Crystal	Symmetry	System	Method	Remark	Result
Ag substituting on the Cu site at the (211) twin interface in the θ phase CuAl2	-	A = 0.74 nm² per solute	RPBE	not checked against measurements	lowest segregation energy, referenced to a substitutional site in bulk CuAl2 (negative values favour segregation) -0.14 eV
bare (100) face of diamond, reconstructed 2×1 with symmetric dimers	-	surface C atom (bonded to H and 3 C; 0.1 Å above the adsorbate-free surface's top heavy atom) beside reacted acetylacetone (enol) (split into C5H7O2 (on C) and H (on C)), adsorption density 0.99 nm⁻²	HSE06 ΔSCF on r2SCAN+rVV10 geometries	other products may be lower	C 1s binding energy (referenced to the vacuum level of the adsorbate-free surface, calibrated to one measured line) 290.24 eV; binding energy offset of the carbon 1s photoemission peak from the substrate's own peak -0.76 eV
layered hexagonal (held flat) AlN with Y on 33.3% of the cation sites	-	clamped to the wurtzite phase's (0001) plane at -3% biaxial strain, one quasi-random Al32Y16N48 cell	HSE06 on r2SCAN+rVV10 geometries	this method missed its lab check	computed energy gap (counting any defect levels) 2.56 eV
hexagonal MoP (molybdenum monophosphide)	P-6m2, no. 187	manganese at an interstitial site	PBEsol on r2SCAN geometries	not checked against measurements	E_sol(Mn) vs. bulk Mn 3.79 eV
amorphous Al2O3 film on amorphous SiO2	-	Al atom (bonded to 3 O at 1.78 to 1.86 Å and 1 Al at 2.67 Å; 1.6 Å from the defect's centre; 4.0 Å into the amorphous Al2O3 from the interface) at an O vacancy (charge -2; 5.2 Å into the amorphous Al2O3 from the interface) in a stack	PBEsol ΔSCF on HSE06 geometries	atoms' shifts narrowly missed their lab check; one small model of the interface; the frozen core made Al's shifts 12% off in test molecules	aluminum 2p binding energy minus its average over the interior of the amorphous Al2O3 lacking the defect -1.90 eV; initial-state contribution to the Al 2p core-level shift relative to the mean line position inside defect-free amorphous Al2O3 -1.31 eV; final-state relaxation component of the aluminum 2p photoemission shift from the average line inside the amorphous Al2O3 before the defect is introduced -0.59 eV
clean ZrN(100) surface	-	ordered monolayer of the carboxylic acid C7H6O2 (R-COOH → RCOO* + ½ H2, R = phenyl)	BEEF-vdW on rev-vdW-DF2 geometries	this kind of calculation missed its lab check	most stable coverage by energy per molecule (among 3.18, 3.82 and 4.77) 3.82 molecules/nm²
amorphous oxide with a metal composition of In:Ga:Zn = 1:3:6	-	Zn atom (bonded to 4 O at 1.90 to 2.07 Å), pristine, quenched model 6	HSE06 on r2SCAN geometries	such values missed their lab check; a learned potential made the glass	⁶⁷Zn quadrupolar coupling constant C_Q -23.1 MHz
amorphous Ga-Zn oxide (Ga:Zn = 1:2)	-	Zn atom (bonded to 5 O at 1.97 to 2.34 Å), defect-free, quenched sample 4	r2SCAN	such values missed their lab check; a learned potential made the glass	⁶⁷Zn quadrupolar coupling constant C_Q 11.5 MHz; quadrupole asymmetry parameter η 0.79